Calculated properties

[LC-ωPBE-D3(BJ)/SMD//B3LYP-D4] the aqueous cleavage of the Si-O bond of Si(OH)F2-OSiH3 (a cluster model of SiO2) by acid hydrolysis with H3O⁺, 6 further explicit waters, etchant at 1 mol/L, associative path (remark: this method missed its lab check; probably too high, as the hydronium must stay beside the bond): ΔG(INT3, adduct) vs. separated reactants at 25 °C = 59.2 kJ/mol, Gibbs energy ΔG of the post-reactive complex relative to the reactants at infinite separation (25 °C) = 39.3 kJ/mol